First-principles data

According to r2SCAN on HSE06 geometries, a C substitutional on O in alpha-quartz silicon dioxide (charge 0, spin 1, about C1 symmetry, nucleus: O with 2 Si at 1.61 to 1.62 Å, 2.79 Å from the atom with the most spin) (remark: in a test radical the isotropic part was over 25% off the all-electron value) has a ¹⁷O isotropic hyperfine coupling constant of -2.33 MHz and a uniaxial hyperfine constant b of the oxygen-17 nucleus (A∥ = a + 2b) of -2.43 MHz.

At the r2SCAN + T-matrix and Boltzmann transport level, a W substitutional on Ga in 3C-gallium(III) phosphide (charge state -1, free-carrier scattering neglected) (remark: this method missed its lab check on dopants that give free carriers; the defect's scattering is probably a little low) shows a lattice contribution to the thermal conductivity at 300 K with 1 × 10¹⁷ defects per cm³ of 103 W/m-K, a lattice thermal conductivity (LTC) with 1 × 10^18 defects/cm^3 at T = 300 K of 100 W/m-K, a 300 K lattice thermal conductivity at a defect density of 1E19 cm-3 of 79.7 W/m-K, a lattice thermal conductivity κ_L (300 K, 1e20 defects/cm³) of 41.1 W/m-K and a lattice thermal conductivity (LTC) with 1 × 10^21 defects/cm^3 at T = 300 K of 15.9 W/m-K.

According to PBEsol ΔSCF on r2SCAN+rVV10 geometries, a surface O atom (bonded to H and 2 Hf; 0.3 Å below the adsorbate-free surface's top heavy atom) beside intact adsorbed aniline on monoclinic HfO2(-111) hydroxylated to 2.3 bridged and 2.3 terminal OH groups/nm² (adsorbed at an areal density of 0.76/nm²) (remark: its lab check passed, but had no case like this) has an O 1s core-electron binding energy (CEBE) from the adsorbate-free substrate's vacuum level on a scale anchored to one measured line of 536.40 eV and an O 1s relative binding energy (substrate line set to zero) of 1.05 eV.

At the transition-state theory with Eckart tunneling on r2SCAN-D4//ωB97X-D3(BJ) level, the gas-phase reaction HfCpCl3 + SiH(NH2)3 → HfHCpCl2 + SiCl(NH2)3 (second reactant: a molecular model of a hydride on nitride; surface modeled: silicon nitride) (remark: not checked against measurements; another of the model's groups binds in the highest saddle, which may lie too low) shows a log10(k_∞/cm³ molecule⁻¹ s⁻¹) at 100 °C of -20.8, a log10(k_∞/cm³ molecule⁻¹ s⁻¹) at 200 °C of -19.8, a log10(k_∞/cm³ molecule⁻¹ s⁻¹) at 300 °C of -19.3 and a log10(k_∞/cm³ molecule⁻¹ s⁻¹) at 400 °C of -19.0.

At the DD-r2SCAN level, Co on Si's site in diamond cubic Si [Fd-3m] (in its lowest form at each charge) shows a lowest of the three principal elastic dipole components, charge -1, Fermi level pinned to the VBM (positive = lattice dilation) of -7.5 eV, a middle eigenvalue of the elastic dipole tensor, charge state -1, E_F at the valence band maximum (positive for lattice expansion) of -0.1 eV and an elastic dipole tensor, max. principal value (q = -1, E_F at VBM, > 0 for expansion) of -0.1 eV.

According to hybrid DFT (HSE06), the H-for-O substitution in a metal-insulator-metal structure of orthorhombic Hf0.5Zr0.5O2 with TiN(111) contacts (N = 6.3×10¹³ cm⁻², 0.9 Å from the electrode's outermost plane at interface 1, site with 3 Ti and 1 Zr bonds) (remark: one site in one model; includes a false magnetism of the electrode) has an electron transfer to the electrode from the defect (QTAIM/Bader), number of electrons of 0.39 and a net Bader charge of the H atom of -0.77 e.

According to G0W0 from r2SCAN + r2SCAN relaxation energies, an interstitial W atom in zinc-blende gallium(III) arsenide [F-43m] (remark: a lower state may be missing; spin-orbit coupling matters here, and is left out; less sure for a partly filled d or f shell; not converged with the cell's size; not checked against measurements) has an ε(+1/0) − E_v of 0.91 eV.

At the RPBE-D3//r2SCAN+rVV10 level, PH2(tBu) adsorbed on hydroxylated α-Al2O3(0001), with 15.3 bridging OH per nm² (coverage 0.73 per nm², intact) (remark: not checked against measurements) shows an adsorption energy, negative when adsorption is favourable of -0.54 eV.